Simulation summary

Q: What does r2SCAN give for a-Co-Ni-P (33 at.% Ni and 11 at.% P, balance Co) (remark: a learned potential made the glass)?
A: The density is 8.477 g/cm³, the mean coordination is 12.1, the mean bond length is 2.482 Å and the formation energy is -0.0172 eV/atom.

Task: estimate the r²SCAN+rVV10 result for melt-quenched amorphous silicon aluminum titanium boron oxide (Si0.58Al0.16Ti0.15B0.11O1.865) (remark: a learned potential made the glass).
Answer: density 2.414 g/cm³, Young's modulus 63.1 GPa, mean coordination of the cations 4.02, mean bond length 1.661 Å and formation energy -2.98 eV/atom